- monoclinic PdNb2S6 [C2/m], Cl dopant on a S site (site 1 of 3), 1 of 18 replaced: HSE06+D3(BJ) substitution energy -0.10 eV
- trigonal Ga2BP3 [P3m1]: GGA-PBEsol volume per atom 17.2 Å^3/atom
- K2SrCd2O4 [C2/m], (010) surface, 5.6 Å film: HSE mean NN distance 2.214 Å, vertical distance between the film's topmost and bottommost nuclei 3.765 Å, minimum atomic pair distance r_min 1.987 Å
- trigonal MoMnGaC [P-3m1], (11-20) surface, thickness t = 5.9 Å: r2SCAN+rVV10 net spin moment 0.74 μB per atom